Computed values

reaction Al(N(CH3)2)(Me-amd)* → Al(Me-amd)* + N(CH3)2* on Al-terminated Ni2Al3(10-11), Me-amd: N,N'-dimethylacetamidinate | rev-vdW-DF2 | stretched Al-N bond length in the TS geometry (bond breaking) 2.57 Å | abs(ν_imag) at the TS, rigid slab 86 1/cm | net charge on the adsorbate at the saddle point (Bader partitioning) -2.23 e | zero-point energy contribution to the forward activation barrier -0.04 eV
amorphous In-Zn mixed oxide with a molar In-to-Zn ratio of 1:1, O atom (of a hydroxyl; neighbours In at 2.08 Å (which has 5 O), In at 2.32 Å (6 O), In at 2.39 Å (6 O); H at 1.013 Å; 1.01 Å from the defect) at interstitial H (charge +1; as a hydroxyl; nearest metals Zn at 2.5 Å, In at 2.6 Å, In at 2.6 Å, In at 2.7 Å and In at 3.1 Å) | r2SCAN with a full core hole (remark: such values missed their lab check; a learned potential made the glass; includes a lasting rearrangement of the glass) | O K-edge absorption onset shift relative to the same atom without the defect 1.98 eV | E_centroid(with defect) − E_centroid(without defect) for the same atom's O K-edge absorption 1.33 eV
bond cleavage in WF6* forming WF5* + F* on Si-terminated tetragonal WSi2(112) after preadsorption of 14.5 F atoms nm⁻², 1.24 nm² cell | r2SCAN+rVV10//rev-vdW-DF2 (remark: the same calculation in rev-vdW-DF2 missed its lab check on clean surfaces' barriers; the barrier may be too high, as the path starts above the reactants' lowest state; the surface itself rearranges; counts from the reactant's rearranged layer; the top may be too high, as its layer is in a higher form than the reactant's; may include a further rebuilding of the surface; no saddle, and the path may rise further) | apparent barrier along the proposed path, referenced to the gas-phase reactant 0.84 eV
hydroxylated (101) face of α-cristobalite SiO2 with 4.9 OH nm⁻² present as single silanols, band of the Hf-O stretch of O bonded to Ge and Hf (mixed with the skeletal bend at Ge bonded to four O; one mode per cell) at the reacting site after the step Ge-O-H* + Hf(NMe2)4 → Ge-O-Hf(NMe2)3* + HNMe2 (earlier: GeCl4 binds at O-H and loses Cl as HCl, then H2O replaces the grafted group's Cl with OH, releasing HCl (three times)), 1.6 nm² cell | PBEsol (remark: the product may have lower forms) | mean bond distance of the stretching bonds 2.046 Å
zinc-doped cubic BN (space group F-43m), 3.12% B-site substitution, 2.7×10²¹ cm⁻³, periodic array of neutral dopants, at the undoped r2SCAN lattice, site symmetry -43m | r2SCAN (remark: not checked against measurements) | mean nearest-neighbour distance of zinc 1.808 Å | Zn offset from the regular lattice position 0.00 Å | mag. moment/dopant 0.88 Bohr magnetons | mean nearest-neighbour distance at the substitution site in the pristine host 1.563 Å
TaC (Fm-3m), point defect P_i, P takes a site of C and pushes that atom out, under 1 bar each of PH3 and H2, if no compound forms | PBEsol on rescaled r2SCAN geometries (remark: not checked against measurements; the small cell strains the interstitial, raising its energy) | base-10 logarithm of the solid solubility of phosphorus at 100 °C in atoms per matrix atom -91.0 | base-10 logarithm of the solid solubility of phosphorus at 400 °C in atoms per matrix atom -49.8 | base-10 logarithm of the solid solubility of phosphorus at 800 °C in atoms per matrix atom -30.5
gaseous Ta(SiCl3)Cl4, name: tetrachloro(trichlorosilyl)tantalum | binary-encounter-Bethe (BEB) theory on G0W0 levels//ωB97X-D3(BJ) (remark: not checked against measurements) | total electron impact ionisation cross-section at 70 eV 30.8 Å² | total electron impact ionisation cross-section at 100 eV 29.4 Å² | total electron impact ionisation cross-section at 200 eV 22.6 Å² | total electron impact ionisation cross-section at 500 eV 12.9 Å² | total electron impact ionisation cross-section at 1000 eV 7.71 Å²
amorphous HfAl2O5, one triplet O2 molecule, at one cell's bottleneck, in a ring of 3 Al, 2 Hf and 5 O atoms, centred 1.55 Å from the nearest atom of the undisturbed glass, closest contact O to Al 2.09 Å | r2SCAN on r2SCAN+rVV10 geometries (remark: not checked against measurements; a learned potential made the glass; bonds of the glass change; the search can miss sites where the gas takes an electron or reacts; for the intact gas, which may also react with the glass; the gas is partly an ion, which semilocal DFT favours; the barrier is only a lower bound for its path; a lower path may be missing) | ETS − E_gas for permeation (TS: highest point of the easiest path through the glass, gas: free-gas reference state) 3.80 eV | energy barrier for diffusion along the easiest path through the glass (highest point minus lowest-energy site) 2.81 eV
substitutional defect As_Se in an unsupported 1T-HfSe2 sheet one monolayer thick | r2SCAN+rVV10 with spin–orbit coupling (remark: a shallow level, mostly set by the cell's size; depends on the cell's size; one charge is never the lowest in HSE06 (negative U); such values missed their lab check) | (−/0) thermodynamic transition level above the valence band edge 0.21 eV | (−/0) thermodynamic transition level below the conduction band edge 0.57 eV | defect level ε(0/-1) with respect to the vacuum level -5.50 eV
amorphous In-Ga mixed oxide with a molar In-to-Ga ratio of 1:5, O atom (bonded to 3 Ga at 1.83 to 2.01 Å), defect-free, quenched sample 3 | r2SCAN (remark: such values missed their lab check; a learned potential made the glass) | C_Q(¹⁷O) 5.21 MHz | η (EFG) 0.70
bare (111) face of Cu, one impact of a neutral 25 eV Ne atom, incident along the normal, on a line that passes 0.71 Å from Cu at the top and 1.90 Å from Cu at the top, slab at 0 K, depths below the host's highest atom, negative above it | r2SCAN molecular dynamics (remark: the pseudopotentials make the closest collision's repulsion too low; one trajectory, not a mean) | projectile depth position (t = 0.8 fs) -3.42 Å | projectile depth position (t = 5 fs) -2.77 Å | projectile depth position (t = 9.3 fs) -2.12 Å | projectile depth position (t = 13.6 fs) -1.47 Å | projectile depth position (t = 18.7 fs) -0.86 Å | projectile depth position (t = 19.9 fs) -0.79 Å
a free-standing (100) film of 6 cation layers cut from antipolar orthorhombic (Pbca) Hf0.5Zr0.5O2, indexed on a 10.0 × 5.2 × 5.1 Å cell, Hf and Zr in alternate planes, at -1.5% biaxial strain, bare | r2SCAN+rVV10 (remark: not checked against measurements; it may have no barrier to the lower form; only metastable) | mid-film cation–anion polar displacement (in-plane magnitude) 0.171 Å | magnitude of the out-of-plane cation–anion polar displacement at the film center 0.007 Å
MnCl2 (bulk) (R-3m), etch reaction MnCl2(s) + 2 C2H6(g) → Mn(C2H5)2(g) + 2 HCl(g) | rev-vdW-DF2//r2SCAN+rVV10 (remark: only r2SCAN+rVV10 has a lab check's verdict) | overall reaction energy, normalized per atom removed 6.37 eV
interstitial Si near the interface of Si4O5N2 on Si(001), 1.6 Å into the Si from interface 1, bonded to 1 N + 1 O + 1 Si at charge +2, bonded to 2 Si at charge -1 | HISS (remark: one site in one model; the defect moves or rebonds away from this site; its depth differs with its charge; the same calculation in HSE06 missed its lab check) | effective correlation energy U for defect charge q = +1 -1.72 eV | effective correlation energy U for defect charge q = 0 3.38 eV
amorphous In-Ga mixed oxide with a molar In-to-Ga ratio of 2:1, In atom (bonded to 6 O; 2.32 Å from the defect) at interstitial H (charge +1; as a hydroxyl; nearest metals In at 2.3 Å, In at 2.6 Å, In at 2.7 Å, In at 2.7 Å and Ga at 3.0 Å) | HSE06 on r2SCAN geometries (remark: such values missed their lab check, which had only other elements; a learned potential made the glass) | C_Q (e²qQ/h) of ¹¹⁵In -265 MHz
TaN (Fm-3m), (100) facet, 15.4 Å slab, with a stepped cut in a cell of 3.11 × 6.22 Å, on one of the slab's two faces, for the Ta atom 0.35 Å below the outermost atom | r2SCAN (remark: in r2SCAN the structure is unstable, or nearly so, even before it's strained; may depend on the slab's thickness; r2SCAN probably overstates the clean faces' magnetism; the clean faces are a reconstruction, which may need heat to form; the slab has begun to turn into another phase) | partial charge from Bader analysis 2.00 e | d_min(Ta-N) 2.028 Å
CoCp2 adsorbed on hydroxylated wurtzite ZnO(0001), with 5.6 bridging OH per nm², coverage 0.92 per nm², intact | rev-vdW-DF2//r2SCAN+rVV10 (remark: not checked against measurements; the slab has an unscreened polarization field; at best metastable, as a reacted form is lower in r2SCAN+rVV10) | adsorption energy E_ads (negative = exothermic) -0.57 eV
a-HfO2 on a-InGaZn4O7, Zn atom (bonded to 4 O at 1.88 to 2.02 Å; 5.0 Å from the defect's centre; 6.9 Å into the amorphous InGaZn4O7 from the other interface) at N on O's site with added H (charge +6; 4.0 Å into the amorphous InGaZn4O7 from the interface) in a stack | r2SCAN ΔSCF on HSE06 geometries (remark: atoms' shifts narrowly missed their lab check; one small model of the interface; includes a wider rearrangement of the stack; an unsure alignment; atoms move off their sites) | Zn 2p BE shift (reference: mean peak position inside the amorphous InGaZn4O7, defect absent) 0.04 eV
wurtzite GaN (P6_3mc), (Cd_Ga–As_N) defect complex, charge 0, spin 1/2, about Cs symmetry, nucleus: Ga with 3 N at 1.92 to 1.94 Å and 1 As at 2.27 Å, 2.27 Å from the atom with the most spin, mean of 2 alike | HSE06 | e²qQ/h for ⁶⁹Ga 13.9 MHz | quadrupole asymmetry parameter 0.53 | spin density integrated over the atom's Voronoi cell 0.010 electrons | Ns↑ − Ns↓ in the atom's PAW sphere -0.003 electrons | p-projected spin magnetization within the atom's PAW sphere -0.002 electrons | integrated d spin density inside the atomic PAW sphere 0.006 electrons
single C atom inserted into amorphous Ta50Si20N30, in one cell, at the highest saddle of the easiest endless path, with nearby atoms Si 1.89, Si 1.90, Ta 2.12, Ta 2.17, Ta 2.34 Å away | r2SCAN (remark: a learned potential made the glass) | Bader atomic charge q(C) -2.23 e | C partial volume (approx.) 8.9 Å^3 | largest displacement magnitude among host atoms (on Si) 0.71 Å
WSe2, Se PKA, 2H polytype, bonded to 3 W, 150-atom cell at 0 K, at r2SCAN+rVV10's lattice, kicked about 3° off [000-1], 128° from pointing at a bonded neighbour, on a line that passes 0.2 Å from the W atom 4.9 Å ahead | r2SCAN molecular dynamics | peak kinetic energy of the most energetic secondary recoil for a primary recoil of 6.91 eV 1.2 eV | peak kinetic energy of the most energetic secondary recoil for a primary recoil of 8.29 eV 1.4 eV | peak kinetic energy of the most energetic secondary recoil for a primary recoil of 9.95 eV 1.3 eV | peak kinetic energy of the most energetic secondary recoil for a primary recoil of 11.9 eV 0.9 eV | peak kinetic energy of the most energetic secondary recoil for a primary recoil of 14.3 eV 1.2 eV | peak kinetic energy of the most energetic secondary recoil for a primary recoil of 17.2 eV 1.9 eV
bare Co(0001), O atom (bonded to H and C) of intact adsorbed EtCOOH, coverage 1.19 per nm² | r2SCAN ΔSCF on r2SCAN+rVV10 geometries (remark: its lab check passed, but had no case like this) | binding energy of the O 1s photoemission line (zero at the Fermi level, calibrated using one measured line) 533.58 eV
H-passivated Si(100)-(2×1), each dimer atom bonded to one H, reaction Si-H* + Cu(hfac)2 → Si-Cu(hfac)* + Hhfac (ligand exchange on a hydrogen-ended surface), 1.18 nm² cell | rev-vdW-DF2//r2SCAN+rVV10 (remark: not checked against measurements) | adsorption energy before reaction (negative if bound) -0.74 eV | reaction energy with both reactants and products at infinite separation 0.21 eV | ΔE_rxn from the separated reactants to the separated products, at the most favourable site found 0.02 eV | reaction energy excluding product desorption (separated reactants to adsorbed products) -0.40 eV | energy required to desorb the gaseous product 0.61 eV
chlorinated (110) face of rutile-phase TiO2 carrying 2.6 terminally bound and 2.6 bridge-bonded chlorine atoms per nm², etch step *TiCl2 + HF(g) → *TiCl2-F + H (on 1 O), where F is shared with Ti (HF splitting its H-F bond), at a site where one Ti atom starts bonded to O at 1.83, O at 1.84, O at 1.96, O at 2.01, Cl at 2.47, Cl at 2.50 Å, 1.15 nm² cell | rev-vdW-DF2//r2SCAN+rVV10 (remark: not checked against measurements; includes the strain of a crowded layer; other bonds change too; sensitive to the slab's thickness; the product isn't quite the equation's) | product energy with respect to the separated reactants -0.70 eV